AlGa₃AsSb₃ (P3m1, trigonal), biaxially strained by +2% in the (101̄0) plane, cell otherwise fixed; DFT (PBEsol); near-Fermi-level density of states (DOS, window half-width ≈ 0.2 eV) 0.037 states/eV per atom
wurtzite aluminum arsenide (P6₃mc, hexagonal), biaxially strained by -3% in the (101̄0) plane, cell otherwise fixed; PBE0; computed Eg 2.8 eV; vs observed: unstrained AlAs (F-43m): band gap = 2.2 eV (0 K)
Sc₂YLaO₆ (P4/mmm, tetragonal), same cell size and shape as LaYFe₂O₆; DFT (PBE); average distance from each atom to its closest neighbor 2.066 Å; average nearest-neighbor distance at the 6-coordinate Sc site 1.912 Å
AlGa₂ScN₄ (P4̄2m, tetragonal); DFT (PBEsol); bulk modulus B 176 GPa
Cu₂YLaSb₄ (P4mm, tetragonal); SevenNet-l3i5 (machine-learned potential); E_form -0.7 eV per atom
Cu₄Li₄PAs₃ (Amm2, orthorhombic); DFT (PBEsol); cell volume per atom 15 Å3/atom
AlGa₃B₂N₆ (Cm, monoclinic); r2SCAN meta-GGA; computed Eg 3.3 eV
CuCo₂ (I4/mcm, tetragonal), 6 GPa; MEAM (force field); cell volume per atom 12 Å3/atom